Simulation summary

r2SCAN+rVV10 with HSE06 band edges run on 4H SiC(11-20)/Ga2O3(01-12) [R-3c] junction finished: VBO (film − the substrate) = 2.43 eV, CBO (film − the substrate) = 0.937 eV
r2SCAN+rVV10 with HSE06 band edges run on BaHBr(001) [P4/nmm]/BaSnO3(100) [Pm-3m] junction finished: VBO (film − the substrate) = 0.726 eV, CBO (film − the substrate) = 2.22 eV
r2SCAN+rVV10 with HSE06 band edges run on F-43m CdSe(110) on P4/nmm BaHfN2(001) finished: VBO (film − the substrate) = -1.12 eV, CBO (film − the substrate) = -1.87 eV
r2SCAN+rVV10 with HSE06 band edges run on ZnSnF6(01-12) [R-3]/BN(110) [F-43m] junction finished: VBO (film − the substrate) = -3.14 eV, CBO (film − the substrate) = -2.60 eV